First-principles data

We ran r2SCAN+rVV10 on In<sub>4</sub>TaF<sub>9</sub> [P-43m] and found that its density is 5.07 g/cm3, its energy relative to the most stable decomposition products is 217 meV per atom and its cohesive energy (E<sub>coh</sub>) is 4.28 eV atom⁻¹.
We ran LDA on Ir9Pt12Cu2Zn4 [P-31m] and found that its density is 19.73 g/cm3, its energy relative to the most stable decomposition products is 53 meV per atom and its DOS(E<sub>F</sub>) is 0.82 per eV per atom.
In experiments on GeSb4Te7 (P-3m1), the density is 6.503 g/cm³ (trigonal, calculated from lattice parameters). When hexagonal GeSb<sub>4</sub>Te<sub>7</sub> [P-3m1] is calculated with vdW-DF-cx, the density is 6.54 g/cm3 and the energy relative to the most stable decomposition products is -1 meV per atom.
When Ca<sub>7</sub>AgCu<sub>6</sub>O<sub>12</sub>Cl<sub>4</sub> [Amm2] is calculated with r2SCAN+rVV10, the density is 4.56 g/cm3, the energy relative to the most stable decomposition products is 37 meV per atom, the cohesive energy (E<sub>coh</sub>) is 4.77 eV atom⁻¹ and the DOS(E<sub>F</sub>) is 0.13 per eV per atom.
When VBO<sub>4</sub> [I-4] is calculated with r2SCAN+U+rVV10, the density is 2.64 g/cm3 and the energy relative to the most stable decomposition products is 39 meV per atom.
We ran r²SCAN on Sc<sub>2</sub>Ge [Pnma] and found that its density is 4.46 g/cm3, its energy relative to the most stable decomposition products is 81 meV per atom, its cohesive energy (E<sub>coh</sub>) is 4.71 eV atom⁻¹ and its DOS(E<sub>F</sub>) is 0.42 per eV per atom.
When CsLaPd4Si4 [P4/mmm] is calculated with r²SCAN, the density is 6.08 g/cm3, the energy relative to the most stable decomposition products is 108 meV per atom, the cohesive energy (E<sub>coh</sub>) is 4.58 eV atom⁻¹ and the DOS(E<sub>F</sub>) is 0.66 per eV per atom.
We ran r²SCAN on Sc2Mg2Zr4Nb2Al9 [P-6m2] and found that its density is 4.44 g/cm3, its energy relative to the most stable decomposition products is 31 meV per atom, its cohesive energy (E<sub>coh</sub>) is 4.62 eV atom⁻¹ and its DOS(E<sub>F</sub>) is 0.47 per eV per atom.
We ran r2SCANh on BaAg<sub>7</sub>FeV<sub>7</sub>F<sub>48</sub> [C2/m] and found that its density is 4.14 g/cm3 and its energy relative to the most stable decomposition products is 34 meV per atom.
We ran r²SCAN on Hf<sub>5</sub>Ge<sub>3</sub> [P6<sub>3</sub>/mcm] and found that its density is 12.15 g/cm3, its cohesive energy (E<sub>coh</sub>) is 6.17 eV atom⁻¹ and its DOS(E<sub>F</sub>) is 0.37 per eV per atom.
We ran B3LYP on TlNi<sub>15</sub>AlSi<sub>7</sub>O<sub>32</sub> [Cm] and found that its density is 5.50 g/cm3 and its energy relative to the most stable decomposition products is 53 meV per atom.
In the lab, Fe2O3 (hematite, R-3c) shows a density of 5.26 g/cm³ (from specific gravity). We ran r2SCAN+U on Fe<sub>2</sub>O<sub>3</sub> [Imma] and found that its density is 4.82 g/cm3 and its energy relative to the most stable decomposition products is 38 meV per atom.
Experiment gives Bi2Te3 (R-3m) a density of 7.73 g/cm³ (298 K) and a cohesive energy of 2.34 eV per atom (heats of formation). We ran r2SCAN+rVV10 on rhombohedral Bi2Te3 [R-3m] and found that its density is 7.59 g/cm3, its energy relative to the most stable decomposition products is -64 meV per atom and its cohesive energy (E<sub>coh</sub>) is 2.79 eV atom⁻¹.
When MnIrB [Cmcm] is calculated with r²SCAN, the density is 13.29 g/cm3, the energy relative to the most stable decomposition products is 134 meV per atom, the cohesive energy (E<sub>coh</sub>) is 5.78 eV atom⁻¹ and the DOS(E<sub>F</sub>) is 0.63 per eV per atom.
We ran r²SCAN on MgScCrS<sub>4</sub> [Imma] and found that its density is 2.93 g/cm3, its energy relative to the most stable decomposition products is 27 meV per atom and its cohesive energy (E<sub>coh</sub>) is 4.63 eV atom⁻¹.
When KSr<sub>2</sub>Nb<sub>3</sub>Ru<sub>8</sub>Sn<sub>5</sub> [P4/mmm] is calculated with r²SCAN, the density is 7.49 g/cm3, the energy relative to the most stable decomposition products is 12 meV per atom, the cohesive energy (E<sub>coh</sub>) is 5.14 eV atom⁻¹ and the DOS(E<sub>F</sub>) is 0.18 per eV per atom.